{"formula": "orthorhombic ordered Ta0.6Nb0.4C", "sg": "Immm", "case": "neutral V_C (site 1 of 3), 50-atom cell, from the pure elements", "xc": "r²SCAN+rVV10", "remark": "doubtful: it includes the strain energy of another functional's geometry", "defect formation enthalpy ΔHf [eV]": 0.7}
{"formula": "monoclinic Ga5BAs6", "sg": "Cm", "case": "neutral Li_i, 72-atom cell, from the pure elements", "xc": "SCAN+rVV10", "remark": "doubtful: it includes the strain energy of another functional's geometry", "defect formation enthalpy ΔHf [eV]": 0.0}
{"formula": "tetragonal TiNbAl2", "sg": "P4/mmm", "case": "neutral V_Nb, 32-atom cell, from the pure elements", "xc": "rev-vdW-DF2", "remark": "doubtful: it includes the strain energy of another functional's geometry", "defect formation enthalpy ΔHf [eV]": 1.6}
{"formula": "monoclinic In5GaP2Sb4", "sg": "Cm", "case": "neutral V_In (site 1 of 5), 24-atom cell, from the pure elements", "xc": "hybrid DFT (HSE06)", "remark": "doubtful: it includes the strain energy of another functional's geometry", "defect formation enthalpy ΔHf [eV]": 2.9}
{"formula": "rhombohedral Ti5Ru2C3", "sg": "R-3m", "case": "neutral B_i, 40-atom cell, from the pure elements", "xc": "SevenNet-0 (machine-learned potential)", "defect formation enthalpy ΔHf [eV]": -1.5}
{"formula": "trigonal NbW3Se6Te2", "sg": "P3m1", "case": "neutral W_Te (site 2 of 2), 36-atom cell, from the pure elements", "xc": "hybrid DFT (HSE06)", "remark": "doubtful: it includes the strain energy of another functional's geometry", "defect formation enthalpy ΔHf [eV]": 4.4}
{"formula": "tetragonal ScRh2NiB", "sg": "P4/mmm", "case": "neutral Rh_Sc, 30-atom cell, from the pure elements", "xc": "DFT (r2SCAN)", "defect formation enthalpy ΔHf [eV]": 5.1}
{"formula": "rhombohedral ordered In0.4Al0.6N", "sg": "R3m", "case": "neutral V_Al (site 2 of 3), 40-atom cell, from the pure elements", "xc": "DFT (LDA)", "remark": "doubtful: it includes the strain energy of another functional's geometry", "defect formation enthalpy ΔHf [eV]": 9.4}
{"formula": "Ir2Ga", "sg": "P2/m", "case": "neutral Ir vacancy (next to 2 Ga and 10 Ir), 24-atom cell, Ga-rich", "xc": "hybrid DFT (HSE06)", "remark": "doubtful: it includes the strain energy of another functional's geometry", "defect formation enthalpy ΔHf [eV]": 1.6}
{"formula": "TiTa4NbC6", "sg": "P3m1", "case": "neutral C vacancy (site 1 of 6), 48-atom cell, from the pure elements", "xc": "r²SCAN+rVV10", "remark": "doubtful", "defect formation enthalpy ΔHf [eV]": 1.0}
{"formula": "cubic TiPtCuAl", "sg": "F-43m", "case": "neutral H_i, 32-atom cell, from the pure elements", "xc": "PET-OMat-S (machine-learned potential)", "defect formation enthalpy ΔHf [eV]": 0.7}
{"formula": "orthorhombic Pt13Ni3", "sg": "Amm2", "case": "neutral V_Ni (next to 1 Ni and 11 Pt), 32-atom cell, Ni-rich", "xc": "DFT (r2SCAN)", "remark": "doubtful", "defect formation enthalpy ΔHf [eV]": 1.2}
{"formula": "hexagonal Sc3SnN2", "sg": "P63/mmc", "case": "neutral Sc_Sn, 36-atom cell, from the pure elements", "xc": "MACE-MPA-0 (machine-learned potential)", "defect formation enthalpy ΔHf [eV]": 1.2}
{"formula": "monoclinic Hf3Cu6Ga5", "sg": "C2/m", "case": "neutral V_Hf (12-fold site), 28-atom cell, from the pure elements", "xc": "DFT (r2SCAN)", "defect formation enthalpy ΔHf [eV]": 2.9}
{"formula": "trigonal Hf2Ti3Nb3C4", "sg": "P3m1", "case": "neutral V_Ti (site 1 of 3), 48-atom cell, from the pure elements", "xc": "DFT (r2SCAN)", "defect formation enthalpy ΔHf [eV]": 4.6}
{"formula": "monoclinic Fe3Co3PdNi9", "sg": "Pm", "case": "neutral V_Ni (site 4 of 9), 32-atom cell, from the pure elements", "xc": "hybrid DFT (HSE06)", "remark": "doubtful: it includes the strain energy of another functional's geometry", "defect formation enthalpy ΔHf [eV]": 1.2}
{"formula": "cubic Sc6In2O", "sg": "Fm-3m", "case": "neutral In_i, 36-atom cell, from the pure elements", "xc": "hybrid DFT (HSE06)", "remark": "doubtful: it includes the strain energy of another functional's geometry", "defect formation enthalpy ΔHf [eV]": 2.6}
{"formula": "Ge8S3Se4Te", "sg": "Pm", "case": "neutral Se-on-S antisite (site 3 of 3), 32-atom cell, from the pure elements", "xc": "MS1", "remark": "doubtful: it includes the strain energy of another functional's geometry", "defect formation enthalpy ΔHf [eV]": 0.1}
{"formula": "Mg7Zn", "sg": "P-6m2", "case": "neutral Mg-on-Zn antisite, 48-atom cell, Zn-rich", "xc": "SevenNet-0 (machine-learned potential)", "defect formation enthalpy ΔHf [eV]": 0.0}
{"formula": "monoclinic Sr2LuBiO6", "sg": "C2/m", "case": "neutral Sr_i, 30-atom cell, from the pure elements", "xc": "r²SCAN+D4", "defect formation enthalpy ΔHf [eV]": 1.4}
{"formula": "InGa2Al3P6", "sg": "P-4m2", "case": "neutral Ga-on-Al antisite (site 1 of 2), 24-atom cell, from the pure elements", "xc": "DFT (LDA)", "remark": "doubtful: it includes the strain energy of another functional's geometry", "defect formation enthalpy ΔHf [eV]": 0.4}
{"formula": "Ti4RuNi3Si4", "sg": "Pm", "case": "neutral Si vacancy (site 4 of 4), 24-atom cell, from the pure elements", "xc": "WC", "remark": "doubtful: it includes the strain energy of another functional's geometry", "defect formation enthalpy ΔHf [eV]": 3.9}
{"formula": "tetragonal ordered Mg0.5Zn0.5La2", "sg": "P4/mmm", "case": "neutral V_Mg, 24-atom cell, from the pure elements", "xc": "DFT-PBEsol", "defect formation enthalpy ΔHf [eV]": 1.2}
{"formula": "triclinic VPt2S4Te2", "sg": "P-1", "case": "neutral Te_V, 36-atom cell, from the pure elements", "xc": "SevenNet-0 (machine-learned potential)", "remark": "doubtful: it includes the strain energy of another functional's geometry", "defect formation enthalpy ΔHf [eV]": 2.7}